Simulation summary

At the DFT-PBEsol level, Au5Zn2Al2 (C2/m) shows a density of states within about 0.2 eV of the Fermi level of 0.252 states/eV per atom.
At the DFT-r2SCAN level, the (110) surface of LaYNiCu (F-43m) (7.3 Å film) shows a density of states within about 0.2 eV of the Fermi level of 0.824 states/eV per atom.
According to v2-sregTM, the (10-10) facet of MgZn2-type CaCd2 (5.1 Å film) (remark: doubtful) has a density of states within about 0.2 eV of the Fermi level of 0.747 states/eV per atom.
At the rev-vdW-DF2 level, beta-Nb2C shows a density of states within about 0.2 eV of the Fermi level of 0.469 states/eV per atom.
According to r2SCAN+SOC, double perovskite Ba2YMoO6 has a density of states within about 0.2 eV of the Fermi level of 0.378 states/eV per atom.
At the r2SCAN+SOC level, the (100) facet of RhAl8 (I4/mmm) (16.8 Å film) shows a density of states within about 0.2 eV of the Fermi level of 0.430 states/eV per atom.
According to DFT-HSE06, the (100) facet of NaFeP (P4/nmm) (11.3 Å film) has a density of states within about 0.2 eV of the Fermi level of 0.202 states/eV per atom, a spin polarisation near the Fermi level of 51.73 % and a largest spin moment on one atom of 2.947 μB.
According to DFT-r2SCAN, Sc4SiSe3 (I4/mmm) has a density of states within about 0.2 eV of the Fermi level of 0.398 states/eV per atom.
According to HSE03, Hf3MnIr2 (P4/mmm) has a density of states within about 0.2 eV of the Fermi level of 0.404 states/eV per atom.
At the vdW-DF3-opt1 level, Ru2PtNiAl4 (P4/mmm) shows a density of states within about 0.2 eV of the Fermi level of 0.271 states/eV per atom.
At the DFT-PBEsol level, Ti3IrCo2 (P4/mmm) shows a density of states within about 0.2 eV of the Fermi level of 1.115 states/eV per atom, a spin polarisation near the Fermi level of 3.10 %, a shear modulus (Hill average) of 60.36 GPa, a Young's modulus (Hill average) of 164.5 GPa, an elastic constant C11 of 274.7 GPa and an elastic constant C12 of 130.2 GPa.
According to HSE12s, the (10-10) facet of ZrRuAl (P-62m) (21.0 Å film) has a density of states within about 0.2 eV of the Fermi level of 0.552 states/eV per atom.
At the DFT (LDA) level, the (10-10) facet of Pt2NiAl4 (R-3m) (6.0 Å film) shows a density of states within about 0.2 eV of the Fermi level of 0.427 states/eV per atom.
At the DFT-HSE06 level, the (11-20) facet of MgV4AlC2 (P-6m2) (5.8 Å film) shows a density of states within about 0.2 eV of the Fermi level of 0.399 states/eV per atom.
At the DFT-PBEsol level, the (110) surface of ScAuZnAl (F-43m) (4.5 Å film) shows a density of states within about 0.2 eV of the Fermi level of 0.873 states/eV per atom.
According to DFT-HSE06, the (110) facet of Ti3W2Zn (P4/mmm) (6.7 Å film) has a density of states within about 0.2 eV of the Fermi level of 0.806 states/eV per atom.
At the DFT-r2SCAN level, a (10-10) film of Ti2ZnN (about 13 Å thick, with Zr for the outermost Ti) shows a density of states within about 0.2 eV of the Fermi level of 0.548 states/eV per atom.
At the TASK level, a slab model of the (110) surface of CV2 (about 7 Å thick, with Ti for the outermost V) shows a density of states within about 0.2 eV of the Fermi level of 0.741 states/eV per atom.
According to DFT-HSE06, the (110) facet of Sc4WRu5 (P4/mmm) (4.4 Å film) (remark: doubtful) has a density of states within about 0.2 eV of the Fermi level of 0.434 states/eV per atom.
According to DFT (LDA), the (11-20) facet of SrCuBi (P-6m2) (18.2 Å film) has a density of states within about 0.2 eV of the Fermi level of 0.228 states/eV per atom.
According to DFT-PBEsol, a slab model of the (110) surface of TiRh2Al3 (about 8 Å thick (on the ordered crystal's own axes), with Cu for the outermost Al) has a density of states within about 0.2 eV of the Fermi level of 0.897 states/eV per atom.
According to HISS, the (110) facet of FeCo2Ni (P4mm) (5.2 Å film) has a density of states within about 0.2 eV of the Fermi level of 0.152 states/eV per atom, a spin polarisation near the Fermi level of 37.07 % and a largest spin moment on one atom of 3.358 μB.
At the DFT-HSE06 level, the (11-20) facet of TaNb2C2 (R-3m) (6.3 Å film) shows a density of states within about 0.2 eV of the Fermi level of 0.501 states/eV per atom.
At the DFT-HSE06 level, the (110) surface of HfZrBi (I4mm) (7.9 Å film) shows a density of states within about 0.2 eV of the Fermi level of 0.827 states/eV per atom.